| compound | system | method | remark | a_iso(¹¹⁵In) [MHz] | ¹¹⁵In A-tensor principal value (smallest by absolute value) [MHz] | principal ¹¹⁵In hyperfine coupling constant of intermediate magnitude [MHz] | principal ¹¹⁵In hyperfine coupling constant of greatest magnitude [MHz] |
|---|---|---|---|---|---|---|---|
| amorphous indium gallium oxide with an atomic In:Ga ratio of 3:1 | In atom (neighbours O at 2.11, 2.14, 2.20 and 2.53 Å; nearest metal In at 3.30 Å; 2.01 Å from the defect) with the most spin in its sphere at an O vacancy holding one H (charge 0; as H on metal; the missing O was bonded to 2 In and 1 Ga; nearest metals In at 2.0 Å, Ga at 2.2 Å, Ga at 2.9 Å, In at 3.3 Å and In at 3.6 Å) | LAK on r2SCAN geometries | not checked against measurements; a learned potential made the glass; it may ionize in a larger cell; the isotropic part lacks core polarization; this form is never the stable one in HSE06 | 7021 | 6943 | 6953 | 7167 |
| underdense amorphous InGaZnO4 of density 5.24 g/cm³ | In atom (neighbours O at 2.07, 2.08 and 2.15 Å; nearest metal Ga at 2.93 Å; 1.99 Å from the defect) with the most spin in its sphere at an O vacancy with one H 2.5 Å away (charge 0; as H on metal; the missing O was bonded to 1 In, 1 Ga and 1 Zn; the metals nearest to the vacant site are In at 2.0 Å, Zn at 2.2 Å, In at 2.6 Å, Ga at 3.1 Å and Zn at 3.1 Å) | LAK on r2SCAN geometries | not checked against measurements; a learned potential made the glass; the isotropic part lacks core polarization; this form is never the stable one in HSE06 | 4306 | 4183 | 4185 | 4550 |
| amorphous indium gallium oxide with an atomic In:Ga ratio of 1:2 | In atom (neighbours O at 2.10, 2.12, 2.15 and 2.34 Å; H at 1.83 Å; nearest metal Ga at 3.02 Å; 1.83 Å from the defect) at an O vacancy with one H 2.4 Å away (charge 0; as H on metal; the missing O was bonded to 2 In and 1 Ga; the metals nearest to the vacant site are Ga at 1.7 Å, In at 2.0 Å, In at 2.6 Å, In at 3.1 Å and Ga at 3.5 Å) | r2SCAN | not checked against measurements; a learned potential made the glass; this method's Ga and In couplings were 30 to 70% too small in two measured radicals; the isotropic part lacks core polarization; this form is never the stable one in HSE06 | 77.0 | 68.0 | 70.0 | 94.0 |
| amorphous In-Ga-Zn oxide (In:Ga:Zn = 1:2:1) | In atom (neighbours O at 2.05, 2.07, 2.07 and 2.14 Å; nearest metal Zn at 3.00 Å; 3.61 Å from the defect) at an O vacancy holding one H (charge 0; as H on metal; the missing O was bonded to 1 In and 2 Ga; nearest metals Ga at 1.8 Å, Ga at 2.3 Å, Ga at 3.1 Å, In at 3.4 Å and Ga at 3.5 Å) | HSE06 on r2SCAN geometries | not checked against measurements; a learned potential made the glass; this method's Ga and In couplings were 30 to 70% too small in two measured radicals; the isotropic part lacks core polarization; this form is never the stable one in HSE06 | 29.7 | 29.1 | 29.4 | 30.7 |